DFT results

a-InGaZnO₄, Ga atom (neighbours O at 1.83, 1.89 and 1.94 Å; nearest metal Zn at 2.87 Å; 1.92 Å from the defect) with the most spin in its sphere at an O vacancy holding one H (charge 0; as H on metal; the missing O was bonded to 1 Ga and 2 Zn; nearest metals Ga at 1.9 Å, Zn at 1.9 Å, Zn at 2.2 Å, Zn at 3.4 Å and Ga at 3.8 Å) by LAK on r²SCAN geometries (remark: a learned potential made the glass; it may ionize in a larger cell; this form is never the stable one in HSE06) → l = 0 component of the spin population in the atom's PAW augmentation sphere 0.186 electrons, spin-up minus spin-down p occupancy of the atom's PAW sphere 0.109 electrons, d-orbital spin population in the atom's PAW sphere -0.005 electrons
non-crystalline Ga-Zn oxide of metal composition Ga:Zn = 1:1, O atom (neighbours Ga at 1.85 Å (which has 4 O), Zn at 1.87 Å (3 O), Zn at 1.95 Å (4 O); 3.61 Å from the defect) at an O vacancy holding one H (charge 0; as H on metal; the missing O was bonded to 2 Ga and 2 Zn; nearest metals Ga at 1.7 Å, Ga at 1.9 Å, Zn at 2.2 Å, Zn at 2.4 Å and Zn at 3.5 Å) by r2SCAN (remark: a learned potential made the glass; this form is never the stable one in HSE06) → l = 0 component of the spin population in the atom's PAW augmentation sphere 0.007 electrons, spin-up minus spin-down p occupancy of the atom's PAW sphere 0.056 electrons
amorphous phase of In-Ga-Zn-O with 1:4:1 cation stoichiometry, Zn atom (neighbours O at 1.94, 2.02, 2.03 and 2.04 Å; nearest metal In at 3.03 Å; 2.08 Å from the defect) at an O vacancy holding one H (charge 0; as H on metal; the missing O was bonded to 2 Ga and 1 Zn; nearest metals Ga at 1.8 Å, Ga at 1.9 Å, Zn at 2.1 Å, Zn at 3.5 Å and In at 3.7 Å) by r2SCAN (remark: a learned potential made the glass; it may ionize in a larger cell; this form is never the stable one in HSE06) → l = 0 component of the spin population in the atom's PAW augmentation sphere 0.007 electrons, spin-up minus spin-down p occupancy of the atom's PAW sphere 0.009 electrons, d-orbital spin population in the atom's PAW sphere 0.010 electrons
non-crystalline Ga-Zn oxide of metal composition Ga:Zn = 1:2, Ga atom (neighbours O at 1.81, 1.85, 1.86 and 1.91 Å; nearest metal Zn at 2.77 Å; 4.57 Å from the defect) at an O vacancy holding one H (charge 0; as H on metal; the missing O was bonded to 2 Ga and 1 Zn; nearest metals Ga at 1.7 Å, Ga at 2.0 Å, Zn at 2.1 Å, Zn at 2.5 Å and Zn at 3.4 Å) by LAK on r²SCAN geometries (remark: a learned potential made the glass; this form is never the stable one in HSE06) → l = 0 component of the spin population in the atom's PAW augmentation sphere 0.002 electrons, spin-up minus spin-down p occupancy of the atom's PAW sphere 0.002 electrons, d-orbital spin population in the atom's PAW sphere 0.001 electrons